Computed values

crystal & space group & system & theory & remark & result \\
\hline
monoclinic ZrO2 & P21/c & Si on Zr's site next to Si on Zr's site, charge 0, atom: Si with 6 O at 1.76 to 1.88 Å, part of the defect & PBEsol ΔSCF on r2SCAN geometries & such values missed their lab check; the frozen core may make Si's shifts 10 to 20% too large & Si 2p core-level shift with respect to Si_Zr in the 0 charge state 0.17 eV \\
clean Ge-terminated Si(001)-(2×1) & - & neutral Pb atom on Si's site, in-plane supercell area 2.36 nm² & HSE06-D3(BJ)//r2SCAN+rVV10 & r2SCAN+rVV10 missed its lab check & second-layer (first subsurface layer) segregation energy, referenced to the ninth layer, negative if favourable -0.53 eV; segregation energy from the ninth to the third atomic layer (between the dimer rows), negative if favourable -0.31 eV; segregation energy from layer 9 to layer 3 (beneath a dimer row), negative if favorable -0.14 eV; E_seg(9→4), inter-row site, negative = favourable -0.25 eV; E_seg, 9th → 4th layer, under a dimer row (negative if favorable) 0.05 eV; segregation energy from layer 9 to layer 6, negative if favorable -0.03 eV \\
additional Cl atom in a-Ta50C25N25 & - & in one cell, at the highest saddle of the easiest endless path, with nearby atoms Ta 2.29, Ta 2.32, C 2.40, Ta 2.41, C 2.54, C 2.59, N 2.59, C 2.62 Å away, without zero-point energy & PBEsol on rescaled r2SCAN geometries & not checked against measurements; for H in metallic glasses such barriers are mostly above the measured ones; a learned potential made the glass & activation energy of permeability (per atom, from Cl2 gas) 4.42 eV \\
interstitial Ir in amorphous Ga2O3 & - & q = -1, average of the lowest-energy sites of the cells & r2SCAN & this method missed its lab check; a learned potential made the glass; charge or spin leaves the guest in some cells & d_NN of Ir 1.98 Å \\
gas-phase protolysis Sc(acac)3 + HI → Sc(acac)2I + Hacac & - & Hacac: acetylacetone (enol), acac: acetylacetonate & ωB97X-D3(BJ) & - & entropy of the singlet transition state for step 2 of 2 relative to the separated reactants at 298 K and 1 bar -170.9 J/(mol K); zero-point energy contribution to the transition-state enthalpy relative to the separated reactants (singlet pathway, step 2 of 2) 14.9 kJ/mol \\
an O vacancy in amorphous In2O3 & - & 180-atom sample no. 2 & r2SCAN & a learned potential made the glass; not checked against measurements & mean relative energy of all O-site configurations, each locally relaxed only, vs. the lowest-energy structure found, charge +2 1.46 eV \\
orthorhombic Mo2C & #60 & Rh solute, chemical potentials bounded by the elemental phases or spontaneous vacancy formation, competing compounds not considered & optB86b-vdW on r2SCAN geometries & not checked against measurements & equilibrium activation energy for diffusion by the interstitial mechanism, relative to its most stable site (Mo-rich limit) 4.90 eV; equilibrium activation energy for diffusion by the interstitial mechanism, relative to its most stable site (C-rich limit) 5.18 eV \\
extra Y atom in porous OSG (SiCOH) with CH3:Si = 2:3 & - & lowest-energy site per supercell, averaged over supercells & r2SCAN+rVV10 on r2SCAN geometries & not checked against measurements; the glass is a bond-switching model & (+2/+1) thermodynamic transition level above the valence band edge 1.14 eV; (+1/0) thermodynamic transition level above the valence band edge 4.82 eV \\
GaAs & - & Li_i-Cu_Ga complex, minimum-energy configuration at every charge state & HSE06 & - & relaxation volume for q = -1, E_F at the VBM 1.5 Å³; relaxation volume at charge -1, Fermi level at the bottom of the conduction band -17.3 Å³; slope of defect formation energy vs. (001) biaxial tensile strain, charge state -1, Fermi level at VBM -8 meV/%; strain derivative of the defect formation energy for uniaxial stress along [110] (tensile strain positive), charge state -1, E_F at the VBM, minimum over defect orientations -5 meV/%; maximum strain derivative of the defect formation energy over orientations, uniaxial tension along [110], charge state -1, Fermi level at the VBM -3 meV/% \\
amorphous In-Ga-Zn oxide (In:Ga:Zn = 2:3:1) & - & In atom (bonded to 6 O at 2.09 to 2.32 Å), defect-free, quenched sample 3 & HSE06 on r2SCAN geometries & such values missed their lab check, which had only other elements; a learned potential made the glass & C_Q (e²qQ/h) of ¹¹⁵In 196 MHz \\
α-phase Ga2O3 (space group R-3c) with 3.12% of the Ga atoms replaced by Ge (1.3×10²¹ cm⁻³) & - & regularly spaced neutral dopants, constrained to the pristine r2SCAN cell, no SO coupling & r2SCAN & not checked against measurements & E_V(doped) − E_V(undoped) with the host cores aligned -0.040 eV; VBM spectral weight 98 %; fraction of the valence band edge state on germanium 0.0 %; host-core-aligned shift of the conduction band minimum (CBM) with doping -0.141 eV; fraction of spectral weight preserved at the conduction band edge 98 %; CBM weight on Ge 3.7 % \\
bare Ge(100), with buckled dimers (p(2×2)) & - & F atom (in F2S; bonded to S; one of 2 alike) of reacted SF4 (split into F2S (on Ge) and 2 × F (on Ge)), coverage 0.78 per nm² & r2SCAN ΔSCF on r2SCAN+rVV10 geometries & its lab check passed, but had no case like this; other products may be lower; less sure, as electrons probably drifted into a level that the hole pulls down & binding energy E_b of the fluorine 1s level with respect to the vacuum level of the surface without adsorbates (calibrated to one measured line) 690.85 eV \\
elementary step SiH2I2* → SiHI2* + H* on RuSi(110) (CsCl structure, Ru/Si termination) precovered with 7.2 Cl nm⁻² & - & slab cell with a surface area of 0.97 nm² & optB88-vdW//rev-vdW-DF2 & the same calculation in rev-vdW-DF2 missed its lab check on clean surfaces' barriers; the layer rearranges into a higher form than its reference, and a lower one may exist; the surface itself rearranges & reverse barrier referenced to the products adsorbed separately 0.93 eV \\
dissociation of adsorbed IrCl(CO)3 to adsorbed IrCl(CO)2 and CO on the Ir(111) surface with CH3 preadsorbed at a coverage of 5.8 nm⁻² & - & slab cell with a surface area of 1.03 nm² & harmonic transition-state theory on rev-vdW-DF2 & this method missed its lab check on clean surfaces' barriers; an adsorbed state may be short-lived; the saddle has no imaginary mode on a rigid slab; the layer rearranges into a higher form than its reference, and a lower one may exist; may be too fast, as any rise to the separated fragments isn't counted & log10 of the forward rate coefficient in s⁻¹ at 200 °C 9.5; log10 of the forward rate coefficient in s⁻¹ at 300 °C 10.1; log10 of the forward rate coefficient in s⁻¹ at 400 °C 10.5 \\
clean Si(001)-(2×1) surface, ε_xx = ε_yy = +3.0% & - & reaction N (adatom) + Si (top layer) → N (top layer) + Si (adatom) (incorporation of an adatom), in-plane supercell area 2.51 nm² & HSE06-D3(BJ)//r2SCAN+rVV10 & not checked against measurements; a bare dimer is flat rather than buckled in some state; its electronic state is in doubt; on this stretched face a flat dimer may be lower & ΔE of incorporation (negative = energetically favorable) 0.28 eV \\
InAl3P4 & P-43m & Co on In's site, an ordered alloy, with the pure elements as reservoirs & HSE06 & a hybrid suits this metal reservoir poorly; not checked against measurements & formation energy ΔE_f with the Fermi level at the center of the bandgap 0.40 eV; equilibrium charge state for a mid-gap Fermi level -1 e; E_f(q = +1, E_F = E_VBM) 1.24 eV; E_f(q = 0, E_F = E_VBM) 1.30 eV; E_f(q = -1, E_F = E_VBM) 1.60 eV \\